Simulation summary

PtSi on Ga2AsP(001) was studied in r²SCAN with HSE06 band edges (remark: this method failed a lab check: a barrier's change between two contacts on one III–V crystal; this method failed a lab check: a barrier's change between two nitrides or other such compounds on Si or Ge), where its electron barrier equals 1.17 eV and its hole barrier equals 0.64 eV.
Within r²SCAN+rVV10 with HSE06 band edges, orthorhombic Si2CN4(100) covered by hexagonal Ti(10-10) (remark: this method failed a lab check: a barrier's change between two metals on one substrate) is found to have an electron barrier of 2.79 eV and a hole barrier of 2.98 eV.